Simulation summary

Task: estimate the r²SCAN result for a Ga atom (bonded to 4 O; 3.00 Å from the defect) at an O vacancy holding one H (charge -1; as H on metal; the missing O was bonded to 3 Ga; nearest metals Ga at 1.7 Å, Ga at 1.9 Å, Ga at 2.1 Å, Ga at 3.1 Å and Ga at 3.3 Å) in amorphous Ga$_{2}$O$_{3}$ (a-Ga$_{2}$O$_{3}$) (remark: such values missed their lab check; a learned potential made the glass; metals trap two of the electrons; includes a lasting rearrangement of the glass).
Answer: quadrupole coupling C_Q of ⁷¹Ga 20.4 MHz and field-gradient asymmetry η 0.25

Q: What does r2SCAN with semicore states give for a Ga atom (bonded to 5 O at 1.92 to 2.04 Å) in amorphous oxide of Ga and Zn in the atomic ratio 5:1 (undefected host, quenched structure no. 4) (remark: such values missed their lab check; a learned potential made the glass)?
A: The quadrupole coupling C_Q of ⁷¹Ga is 11.3 MHz.

Q: What does LAK on r2SCAN geometries give for a Ga atom (bonded to 4 O at 1.83 to 2.01 Å) in amorphous phase of In-Ga-Zn-O with 1:4:1 cation stoichiometry (undefected host, quenched structure no. 7) (remark: such values missed their lab check; a learned potential made the glass; the sign means little, as η is near 1)?
A: The quadrupole coupling C_Q of ⁷¹Ga is 25.5 MHz.

Task: estimate the LAK on r2SCAN geometries result for a Ga atom (bonded to 4 O; 2.99 Å from the defect) at an O vacancy (charge +2; the missing O was bonded to 1 In and 2 Ga; nearest metals Ga at 2.0 Å, In at 2.1 Å, In at 2.8 Å, Ga at 3.0 Å and Ga at 3.1 Å) in a-InGaZnO$_{4}$ (cooling rate 270 K/ps) (remark: such values missed their lab check; a learned potential made the glass; the sign means little, as η is near 1).
Answer: quadrupole coupling C_Q of ⁷¹Ga 18.5 MHz